When an O atom (bonded to 1 Al at 1.76 Å and 2 Mo at 2.06 to 2.10 Å; 3.6 Å from the defect's centre; 1.9 Å into the amorphous Al2O3 from the electrode's outer plane) at interstitial C (in the electrode's outer plane) in a stack of metal-insulator-metal stack (amorphous Al2O3, Mo(110) electrodes, O excess of 6.2 atoms/nm²) is calculated with PBEsol ΔSCF on r²SCAN geometries (remark: atoms' shifts narrowly missed their lab check; one small model of the interface; the stack has a lower, rebuilt form; includes a wider rearrangement of the stack; the oxide's binding energies are probably too high), the O 1s XPS peak position in binding energy (E_F = 0, calibrated to one measured peak) is 530.48 eV. We ran PBEsol ΔSCF on r²SCAN+rVV10 geometries on a surface O atom (bonded to Ga, and to Mo of the adsorbate; 1.1 Å above the adsorbate-free surface's top heavy atom) beside reacted MoO2Cl2 (split into ClMoO2 (on Ga and O) and Cl (on Ga)) on clean β-Ga2O3(010) slab (adsorbed at an areal density of 0.73/nm²) (remark: its lab check passed, but had no case like this; the surface is metastable, as it has a lower form; other products may be lower) and found that its BE(O 1s) relative to E_vac of the surface prior to adsorption (single-line experimental calibration) is 536.92 eV and its O 1s relative binding energy (substrate line set to zero) is 0.50 eV.